rev-vdW-DF2 run on I2/t-MoSi2(112) (Si-terminated) (remark: this method missed its lab check on binding energies) finished: harmonic free energy of adsorption at 10 Pa (200 °C) = -0.11 eV, harmonic free energy of adsorption at 10 Pa (300 °C) = 0.12 eV, harmonic free energy of adsorption at 10 Pa (400 °C) = 0.35 eV
optB88-vdW//rev-vdW-DF2 run on MoCp(CO)2(NO) adsorbed on Mo(321) (remark: the same calculation in rev-vdW-DF2 missed its lab check on binding energies) finished: harmonic free energy of adsorption at 10 Pa (200 °C) = -4.49 eV, harmonic free energy of adsorption at 10 Pa (300 °C) = -4.14 eV, harmonic free energy of adsorption at 10 Pa (400 °C) = -3.79 eV
rev-vdW-DF2 run on SiH(CH3)3/Ru(0001) (remark: this method missed its lab check on binding energies) finished: harmonic free energy of adsorption at 10 Pa (200 °C) = 0.68 eV, harmonic free energy of adsorption at 10 Pa (300 °C) = 0.90 eV, harmonic free energy of adsorption at 10 Pa (400 °C) = 1.12 eV
optB88-vdW//rev-vdW-DF2 run on cyclo[CH2CH2CH2CH2CH2CH2CH2CH2] surface species on rhodium (211) (remark: the same calculation in rev-vdW-DF2 missed its lab check on binding energies) finished: harmonic free energy of adsorption at 10 Pa (200 °C) = 0.10 eV, harmonic free energy of adsorption at 10 Pa (300 °C) = 0.35 eV, harmonic free energy of adsorption at 10 Pa (400 °C) = 0.61 eV